Calculated properties

## SiO2 on Si(001) under 1.5% biaxial tension, Si atom (bonded to 3 O at 1.64 to 1.65 Å and 1 Si at 2.43 Å; 1.3 Å into the amorphous SiO2 from the interface) in a stack
r2SCAN ΔSCF on HSE06 geometries results
remark: atoms' shifts narrowly missed their lab check; one small model of the interface; the frozen core made Si's shifts 12% too large in test molecules; includes this model's interface dipole
ΔBE(Si 2p) vs. the mean in the Si interior: 3.18 eV

## SiO$_2$ on 4H-SiC(0001) and (000-1), Si atom (bonded to 1 H at 1.50 Å and 4 O at 1.69 to 1.74 Å; bonded to the added H; 5.1 Å into the amorphous SiO2 from the interface at the C face (000-1) of 4H-SiC) at interstitial H (charge -1; 4.7 Å into the amorphous SiO2 from the interface at the C face (000-1) of 4H-SiC) in a stack
PBEsol ΔSCF on HSE06 geometries results
remark: atoms' shifts narrowly missed their lab check; one small model of the interface; the frozen core made Si's shifts 12% too large in test molecules
ΔE$_B$(Si 2p) relative to the same atom in the defect-free system: -2.23 eV
Si 2p binding-energy shift excluding final-state screening, vs. the same atom with no defect: -1.97 eV
final-state (screening) contribution to the Si 2p binding energy shift relative to the same atom in the defect-free structure: -0.26 eV

## Si, Na$_{\mathrm{i}}$ defect, charge +1, atom: Si with 4 Si at 2.32 to 2.44 Å and 1 Na at 2.50 Å, 2.5 Å from the defect
HSE06 ΔSCF on r2SCAN geometries results
remark: such values missed their lab check; one k-point can split like atoms by about 0.3 eV; the frozen core may make Si's shifts 10 to 20% too large
E$_B$(Si 2p) − E$_B$(Si 2p, perfect crystal): 0.52 eV

## Al-doped HfO2/SiO2 on Si(001), Si atom (bonded to 4 O at 1.60 to 1.68 Å; 1.4 Å into the amorphous SiO2 from the SiO2/HfO2 interface nearest the channel's lower face) in a stack
PBEsol ΔSCF on HSE06 geometries results
remark: atoms' shifts narrowly missed their lab check; one small model of the interface; the frozen core made Si's shifts 12% too large in test molecules; includes this model's interface dipole
ΔBE(Si 2p) vs. the mean in the Si interior: 4.13 eV
Si 2p binding-energy shift in the initial-state approximation, referenced to the mean line inside the silicon: 2.04 eV
final-state part of the Si 2p CLS (vs. Si interior mean): 2.09 eV